Ti8O13 in R-3, temperature: 300, bands: hse06, doping: 19 / Boltzmann transport at a constant relaxation time (r2SCAN's bands fitted to HSE06's, with spin-orbit coupling) / thermopower at 300 K for 10¹⁹ cm⁻³ hole doping within the constant scattering time approximation: 314 μV K⁻¹ / conductivity effective mass m*c for 10¹⁹ cm⁻³ p-type doping at 300 K: 0.79 m0 / hole Fermi-surface complexity factor (carrier density 10¹⁹ cm⁻³, T = 300 K): 1.7 / power factor S²σ at optimal hole doping at 300 K for a relaxation time of 10 fs: 16.5 μW/(cm K²) / doping-optimized p-type power factor along the most favorable axis at 300 K for a 10 fs scattering time: 28.4 μW/(cm K²) / best-to-worst-axis S²σ ratio at 300 K, at the hole concentration that maximizes the best-axis S²σ: 2.6